- C (Fd-3m), interstitial Na, charge +1: GGA-PBEsol (remark: from a small supercell, whose images affect the defect strongly) distance from Na to C (the 4 nearest C) 1.72 Å, stretching force constant between Na and C (the 4 nearest C) 27.9 eV/Å², distance from Na to C (the 5th to 10th nearest C) 1.90 Å, stretching force constant between Na and C (the 5th to 10th nearest C) 15.0 eV/Å²